First-principles data

| crystal | space group | case | expt. | theory | remark | computed bandgap [eV] |
|---|---|---|---|---|---|---|
| Br6 Fe1 V1 | - | two-dimensional (2D) nanosheet | - | DFT-PBEsol | not the ground state | 0.0 |
| Co1 Ge2 Pd1 | Pmn2$_1$, no. 31 | - | - | PW91 | - | 0.0 |
| O2 Sn1 Zn1 | Pm, no. 6 | - | - | DFT-PBE | - | 0.8 |
| GeSiO4 | Cc | -0.8% biaxial strain in the (001) plane | - | PBE0@PBE | - | 6.8 |
| silicon dioxide | I4$_1$/amd, no. 141 | under uniaxial strain of -2.4% in the [100] direction, other dimensions fixed | unstrained SiO2 (amorphous, fused silica): band gap 9.0 eV (298 K) | HSE06@PBE | - | 8.2 |
| In2GaAl3N6 | Cm | - | - | DFT-PBEsol | - | 1.6 |
| Ga1 O6 Sc3 | R3, no. 146 | (0001) plane strained biaxially by +1% | - | DFT-HSE06 | - | 6.0 |
| Y6TaNbO14 | C2/m | - | - | DFT-PBE | - | 3.0 |